A Re atom occupying a Mg lattice site in MgO (charge +2, 3 unpaired electrons, no free-carrier scattering, 1e20 defects/cm³) was studied in r2SCAN + T-matrix and Boltzmann transport (remark: this method missed its lab check on dopants that give free carriers; the defect's scattering is probably a little low; leaves out scattering by the defect's spin or reorientation), where its mean phonon-defect scattering rate (2 THz) equals 5.4 ns⁻¹, its mean phonon-defect scattering rate (3 THz) equals 54 ns⁻¹, its mean phonon-defect scattering rate (4 THz) equals 370 ns⁻¹, its mean phonon-defect scattering rate (6 THz) equals 130 ns⁻¹, its mean phonon-defect scattering rate (8 THz) equals 80 ns⁻¹ and its mean phonon-defect scattering rate (12 THz) equals 170 ns⁻¹.
Within r2SCAN + T-matrix and Boltzmann transport, a Pt atom occupying a Ga lattice site in rhombohedral ZnInGaO4 (space group R3m, No. 160) (ordered model, neutral, 1 unpaired electron, 1e20 defects/cm³) (remark: this method missed its lab check; leaves out scattering by the defect's spin or reorientation; the real, disordered material conducts heat much less well) is found to have a mean phonon-defect scattering rate (0.5 THz) of 0.095 ns⁻¹, a mean phonon-defect scattering rate (1 THz) of 2.6 ns⁻¹, a mean phonon-defect scattering rate (1.5 THz) of 78 ns⁻¹, a mean phonon-defect scattering rate (2 THz) of 100 ns⁻¹, a mean phonon-defect scattering rate (3 THz) of 57 ns⁻¹ and a mean phonon-defect scattering rate (4 THz) of 72 ns⁻¹.
Interstitial B in diamond-cubic Ge (space group Fd-3m) (charge -1, no free-carrier scattering, 1e20 defects/cm³) was studied in PBEsol (partly with r2SCAN force constants) + T-matrix and Boltzmann transport (remark: the same calculation in r2SCAN missed its lab check on dopants that give free carriers; rough, as its electronic state depends on the k-points; the host's gap nearly or wholly closes in this functional; sensitive to a small gap between the defect's levels), where its mean phonon-defect scattering rate (0.5 THz) equals 0.17 ns⁻¹, its mean phonon-defect scattering rate (1 THz) equals 4.8 ns⁻¹, its mean phonon-defect scattering rate (1.5 THz) equals 120 ns⁻¹, its mean phonon-defect scattering rate (2 THz) equals 89 ns⁻¹, its mean phonon-defect scattering rate (3 THz) equals 83 ns⁻¹ and its mean phonon-defect scattering rate (4 THz) equals 55 ns⁻¹.
Within r2SCAN + T-matrix and Boltzmann transport, Zn in an interstitial position in GaSb (neutral, 1e20 defects/cm³) (remark: this method missed its lab check) is found to have a mean phonon-defect scattering rate (0.5 THz) of 0.15 ns⁻¹, a mean phonon-defect scattering rate (1 THz) of 8.9 ns⁻¹, a mean phonon-defect scattering rate (1.5 THz) of 74 ns⁻¹, a mean phonon-defect scattering rate (2 THz) of 53 ns⁻¹ and a mean phonon-defect scattering rate (3 THz) of 77 ns⁻¹.
Within HSE06 (partly with r2SCAN force constants) + T-matrix and Boltzmann transport, Au on Hf's site in monoclinic HfO2 (space group P21/c) (charge -3, Au relaxed off the site, like an interstitial beside a vacancy, no free-carrier scattering, 1e20 defects/cm³) (remark: the same calculation in r2SCAN missed its lab check on dopants that give free carriers; the defect's scattering is probably a little low; the host's anharmonic force constants fit less well than usual) is found to have a mean phonon-defect scattering rate (1.5 THz) of 72 ns⁻¹, a mean phonon-defect scattering rate (2 THz) of 150 ns⁻¹, a mean phonon-defect scattering rate (3 THz) of 120 ns⁻¹, a mean phonon-defect scattering rate (4 THz) of 110 ns⁻¹, a mean phonon-defect scattering rate (6 THz) of 140 ns⁻¹ and a mean phonon-defect scattering rate (8 THz) of 160 ns⁻¹.
Within HSE06 (partly with r2SCAN force constants) + T-matrix and Boltzmann transport, La on C's site in 4H-SiC (space group P63mc) (4H polytype, hexagonal (h) C site, charge +3, La relaxed off the site, no free-carrier scattering, 1e20 defects/cm³) (remark: the same calculation in r2SCAN missed its lab check on dopants that give free carriers; the defect's scattering is probably a little low; from a small supercell, whose images affect the defect strongly) is found to have a mean phonon-defect scattering rate (2 THz) of 6.0 ns⁻¹, a mean phonon-defect scattering rate (3 THz) of 710 ns⁻¹, a mean phonon-defect scattering rate (4 THz) of 240 ns⁻¹, a mean phonon-defect scattering rate (6 THz) of 120 ns⁻¹, a mean phonon-defect scattering rate (8 THz) of 230 ns⁻¹ and a mean phonon-defect scattering rate (12 THz) of 210 ns⁻¹.